* amorphous HfO₂ surface bearing 6.7 OH groups per nm², reaction O-H* + HfCpCl3 → O-HfCl3* + CpH (HfCpCl3 = trichloro(cyclopentadienyl)hafnium) at a full inhibitor layer of butanethiol (bound by BuSH + OH* → C4H9S* + H2O; 3.3 per nm²), less one molecule per cell,, simulation cell cross-section 1.19 nm²: rev-vdW-DF2//r2SCAN+rVV10 (remark: not checked against measurements; one patch of a glass that a learned potential made) transition-state energy (relative to the separated reactants) 0.12 eV, activation barrier (from the adsorbed state) 1.41 eV, shift of the transition-state energy by the inhibitor (inhibited less uninhibited surface, each at its best site) 1.02 eV, reaction energy (from the separated reactants to the adsorbed products) -0.39 eV, reaction energy (from the separated reactants to the separated products) -0.59 eV
* pristine W(110), reaction HfCl4 → HfCl3* + Cl* at a full inhibitor layer of 1-octanethiol (bound by OctSH → C8H17S* + ½ H2; 6.1 per nm²), simulation cell cross-section 1.48 nm²: optB88-vdW//r2SCAN+rVV10 (remark: not checked against measurements; a higher saddle may lie on the way; an unconfirmed saddle) transition-state energy (relative to the separated reactants) 3.27 eV, activation barrier (from the adsorbed state) 3.68 eV, shift of the transition-state energy by the inhibitor (inhibited less uninhibited surface, each at its best site) 5.72 eV
* amorphous SiO₂ surface bearing 4.1 OH groups per nm², reaction Ru(tmm)(CO)3 → Ru(tmm)(CO)2* + CO (Ru(tmm)(CO)3 = tricarbonyl(trimethylenemethane)ruthenium) at a full inhibitor layer of octylphosphonic acid (bound by OctPO3H2 + OH* → PC8H18O3* + H2O; 4.1 per nm²), simulation cell cross-section 1.45 nm²: ωB97M-V//r2SCAN+rVV10 (remark: not checked against measurements; from a constrained structure, not a true saddle; one patch of a glass that a learned potential made; the slab has a lower form) transition-state energy (relative to the separated reactants) 5.35 eV, activation barrier (from the adsorbed state) 6.01 eV, shift of the transition-state energy by the inhibitor (inhibited less uninhibited surface, each at its best site) 4.51 eV
* molybdenum (110) surface with an ordered (2×1) oxygen adlayer in three-fold hollows at half-monolayer coverage, reaction Ru(EtCp)2 → C14H17Ru* + H* (by C-H scission, on the surface's metal atoms; Ru(EtCp)2 = bis(ethylcyclopentadienyl)ruthenium) at a full inhibitor layer of aniline (bound by aniline → C6H6N* + ½ H2; 3.9 per nm²), simulation cell cross-section 1.82 nm²: optB88-vdW//r2SCAN+rVV10 (remark: not checked against measurements) transition-state energy (relative to the separated reactants) 2.48 eV, activation barrier (from the adsorbed state) 3.34 eV, shift of the transition-state energy by the inhibitor (inhibited less uninhibited surface, each at its best site) 2.86 eV, reaction energy (from the separated reactants to the adsorbed products) 2.03 eV